At the RPBE level, bixbyite-type thallium sesquioxide shows an enthalpy of formation of -0.5 eV atom⁻¹. As measured, Tl2O3 (Ia-3) has a formation enthalpy of -411 kJ/mol (cubic, 298 K).